Simulation summary

Crystal	Symmetry	System	experimental value	Method	Remark	Result
tetragonal Sr2MgZn	P4/mmm	(110) face, 11.0 Å slab	-	r2SCAN meta-GGA	-	surface energy 0.54 J/m2
HfTi2O	Cmmm	-	-	SevenNet-l3i5 (machine-learned potential)	-	bulk modulus 148 GPa
tetragonal ZrMn2P2	I4/mmm	(100) face, 3.8 Å slab	-	r2SCAN meta-GGA	doubtful	work function 4.61 eV
tetragonal Ba4AgIn	P4/mmm	Cd_Ag, 1/4 substitution	-	r2SCAN meta-GGA	-	substitution energy -0.36 eV
monoclinic Sr2ScBiO6	P2_1/c	-	-	HISS+SOC	-	calculated band gap 4.66 eV
monoclinic Sn3PtS6Te2	Cm	-	-	B1WC	-	calculated widest gap near the Fermi level 0.775 eV; calculated gap between filled and empty levels 0.775 eV
rhombohedral InGa3Sb4	R3m	neutral In_Ga (site 6 of 6), 48-atom host supercell	-	SOGGA	-	calculated gap between filled and empty levels 0.000 eV
hexagonal YScIr	P-62m	-	-	r2SCAN+SOC	-	density of states within about 0.2 eV of the Fermi level 1.105 states/eV per atom
Na3Pt10Si5	R32	Au substituting for Pt (site 1 of 3), 1 in 20	-	r2SCAN+SOC	-	substitution energy 0.31 eV
orthorhombic GaAlNAs	P222_1	Sb_As, 1/8 substitution	-	r2SCAN meta-GGA	-	substitution energy 1.75 eV
Ba2Mg6Si3	P-62m	-	-	r2SCAN meta-GGA	-	density 2.943 g/cm³; mean distance to the nearest neighbour 2.870 Å; lattice constant a 8.451 Å; lattice constant c 4.604 Å; mean distance from Si to its 5 nearest neighbours 2.778 Å
tetragonal CdPbP2	I-42d	-	-	DFT (PBEsol)	-	calculated band gap 0.00 eV
MgCd2ZnTe4	Pmm2	Na substituting for Mg, 1 in 4	-	r2SCAN meta-GGA	-	substitution energy 1.36 eV
FrZnI3	Cmc21	-	-	r2SCAN meta-GGA	doubtful: it relaxed to a cell whose proportions differ from the given one's by over 8%	volume 45.4 Å³/atom
Mn2CrCGe	I4/mcm	(100) surface, 7.8 Å film	-	HSE06 hybrid DFT	-	density of states within about 0.2 eV of the Fermi level 0.261 states/eV per atom; spin polarisation near the Fermi level 15.94 %; largest spin moment on one atom 3.266 μB
monoclinic RbPt2Se2S	C2/m	-	-	DFT (PBEsol)	-	formation energy -0.65 eV/atom
Au3Ga2Al	-	(001) surface slab, approximately 10 Å in thickness, {001}-oriented with respect to the parent tetragonal axes	-	r2SCAN-L	-	work function 4.04 eV
monoclinic Ta4BiS7	Cm	pair arrangement: intermediate	-	r2SCAN+D3(BJ)	-	shortest distance between the two Bi atoms 4.710 Å
rock-salt AgF	-	-	a = 4.92 Å (rocksalt, 298 K), density = 7.076 g/cm³ (293 K)	DFT (PBEsol)	-	lattice constant a 4.889 Å; density 7.213 g/cm³; mean distance to the nearest neighbour 2.444 Å; shortest distance between two atoms 2.444 Å
Ti2Ta	-	(10-11) surface slab, approximately 9 Å thick, with Hf on the outermost Ti sites	-	SOGGA	-	work function 4.46 eV
Zr2RhNi6	C2/m	(001) surface, 6.0 Å film	-	r2SCAN meta-GGA	-	surface energy 2.39 J/m2
monoclinic ScIrGa2	P2_1/m	Ta_Sc, 1/8 substitution	-	HSE06 hybrid DFT	-	density of states within about 0.4 eV of the Fermi level 0.422 states/eV per atom
monoclinic SrP2	P2_1/c	Te_P (site 2 of 3), 1/24 substitution	-	r2SCAN+D3(BJ)	-	substitution energy 0.86 eV
cubic NpO	Fm-3m	-	-	HSE06 hybrid DFT	doubtful	calculated band gap 0.00 eV